DFT (PBEsol) gives TaMoC2 in R3m an elastic Debye temperature of 619.8 K.
PET-MAD-S 1.6 (machine-learned potential) gives Sc₂GeTe in #160 a bulk modulus of 62 GPa.
HSE06 hybrid DFT predicts that BiIn₄ in #164 (-1.6% uniaxial deformation along [1-100]) has a density of states within about 0.2 eV of the Fermi level of 0.381 states/eV per atom, an energy relative to the unstrained cell of 0.859 meV/atom and a uniaxial stress, positive in tension of -0.460 GPa.
LDA (VWN) gives NbPtSi2 in P4/nmm a density of states within about 0.2 eV of the Fermi level of 0.509 states/eV per atom.
DFT (PBEsol) gives AlZn₂AgSO₃ in #8 a bulk modulus of 112 GPa.
HSE06 hybrid DFT predicts that Pb₂SnSiO₈ in #71 (lattice fixed to that of SnGe₂SiO₈) has a theoretical band gap of 3.67 eV.
DFT (PBEsol) gives SnMoScN in #187 an elastic constant C33 of 269.8 GPa, an elastic constant C44 of 76.20 GPa, a Poisson's ratio (Hill average) of 0.293, a longitudinal speed of sound in a polycrystal of 5.765 km/s, a transverse speed of sound in a polycrystal of 3.120 km/s and an elastic Debye temperature of 419.0 K.
r2SCAN meta-GGA predicts that CdLiKO₂ in #156 has a hole mass (harmonic mean over directions) of 1.067 m_e.
evGW0@r²SCAN gives HgLaCsBr₆ in #149 (at 1 GPa) a theoretical smallest direct gap of 4.398 eV.
MACE-MPA-0 (machine-learned potential) predicts that In₃BP₄ in #115 (remark: without LO-TO splitting) has a top optical phonon of 437 cm⁻¹.
PET-OMat-S (machine-learned potential) predicts that tantalum digermanide in #139 has a lowest optical phonon at the zone centre (negative if imaginary) of 144.5 cm⁻¹.
PET-MAD-S 1.6 (machine-learned potential) predicts that ZrNbCGa in P-3m1 (remark: without LO-TO splitting) has a top optical phonon of 584 cm⁻¹.
r2SCAN meta-GGA gives CaAg2As2 in I4/mmm a lattice constant a of 4.217 Å, a lattice constant c of 11.89 Å, a density of 6.369 g/cm³ and a mean distance to the nearest neighbour of 2.749 Å.
r2SCAN meta-GGA predicts that CsBa₂NaCl₆ in #146 has a lowest optical phonon at the zone centre (negative if imaginary) of 42.13 cm⁻¹, a mean electronic relative permittivity of 2.418, a long-wavelength refractive index (mean over directions) of 1.555 and a birefringence (extraordinary less ordinary index) of -0.010.
r2SCAN meta-GGA gives AlGa₂In₃As₆ in #21 an energy of formation of -0.43 eV per atom.
DFT (PBEsol) predicts that MoVNb₂ in #225 has a volume of 15.8 Å³ per atom.